With r2SCAN, we obtain for Dy2Be2GeO7 (P-421m) a distance to the next valence band of 0.00 eV.
Calculations on triclinic Tm4(Te4O10)(SO4)4 (P-1) with r2SCAN yield a distance to the next valence band of 0.03 eV.